Simulation summary

At the transition-state theory on ωB97M-V//r²SCAN+rVV10 level, the ligand transfer O* + PCl3 → O-PCl2* + Cl*, which hands Cl to a top Si atom (originally bonded to 4 O) on amorphous SiO2 with 1.4 free OH per nm² (1.45 nm² surface cell) (remark: not checked against measurements; one patch of a glass that a learned potential made; the site is in a strained three-membered ring; the surface is metastable, as it has a lower form) shows a log10 of the rate of crossing the barrier in s⁻¹ (from the gas at 1 Torr, per free site, 150 °C) of -12.8, a log10 of the rate of crossing the barrier in s⁻¹ (from the gas at 1 Torr, per free site, 250 °C) of -10.2, a log10 of the rate of crossing the barrier in s⁻¹ (from the gas at 1 Torr, per free site, 350 °C) of -8.5, a log10 of the rate constant of crossing the barrier in s⁻¹ (from the adsorbed state, 150 °C) of -7.2, a log10 of the rate constant of crossing the barrier in s⁻¹ (from the adsorbed state, 250 °C) of -3.6 and a log10 of the rate constant of crossing the barrier in s⁻¹ (from the adsorbed state, 350 °C) of -1.2.